formula & space group & system & method & result \\
\hline
CuAlGaO₄ & Imma & - & SOGGA & cell volume per atom 9.8 Å^3/atom \\
VS2 & R3m & -3.6% uniaxial strain along [1-100] & r²SCAN+D3(BJ) & net magnetization 0.32 μB per atom \\
Sm6Zn2CuAl3 & Cmmm & - & PET-OMat-S (machine-learned potential) & shear modulus (VRH average) 23.76 GPa; VRH-averaged elastic modulus E 62.45 GPa; highest Γ-point phonon frequency of the simulation cell 238.8 1/cm; formation energy referenced to the P4/mmm phases of Sm₂ZnAl and Sm₂CuAl 3.588 meV atom⁻¹; isotropic Poisson ratio (VRH) 0.314; isotropic aggregate VP 3.609 km/s \\
HgMg₃Se₃Te & P3m1 & - & PET-OMat-S (machine-learned potential) & formation energy from the elements -0.93 eV atom⁻¹ \\